crystal  system  functional  remark  result
wurtzite AlN containing 8.33 at.% dysprosium relative to total cations  relaxed lattice parameters and positions (zero stress), one Al44Dy4N48 SQS, no configurational averaging  r²SCAN  the same calculation in r2SCAN+rVV10 missed its lab check  k_t² 7.9 %
B-O bond-breaking step in the etching of borosilicate glass by aqueous H3PO4 + H3O⁺ (cluster model B(OH)2-OSi(OH)3)  explicit solvation by 3 extra waters, 1 molar etchant in preassociated form, associative channel  B3LYP-D4/C-PCM  this method missed its lab check  Gibbs energy change at 25 °C on going from the structure at the foot of the ωB97M-V barrier to the one at its top 36.6 kJ/mol
sp²-bonded amorphous BN  one HF molecule  r2SCAN on r2SCAN+rVV10 geometries  not checked against measurements; the glass is a bond-switching model; for the intact gas, which may also react with the glass  insertion energy at the most favorable site (from the gas phase, negative when bound, median across 5 cells) -0.48 eV
perovskite SrHfO3 with 1 Ga and 1 Nb both substituting for Hf per 8 formula units  lowest arrangement found, stress-free, space group P-1, pseudocubic axes a ≤ b ≤ c, single domain at 0 K and fixed strain  LDA  the same calculation in r2SCAN+rVV10 missed its lab check  Tr(ε_static)/3 32.5; static k-value in the a direction 33.1; static dielectric constant along b 30.8; static dielectric constant along c 33.6